Simulation summary

[HSE] Si-I, carbon–platinum complex (C_{Si}–Pt_{Si}), charge -1, spin 1/2, about Cs symmetry, nucleus: Si with 1 Pt at 2.34 Å and 3 Si at 2.36 to 2.41 Å, 2.34 Å from the atom with the most spin, mean of 2 alike (remark: rough, as it's sensitive to the k-mesh; the isotropic part lacks core polarization): isotropic ²⁹Si hyperfine coupling a = -26.9 MHz, axial ²⁹Si hyperfine coupling b (A∥ = a + 2b) = -3.95 MHz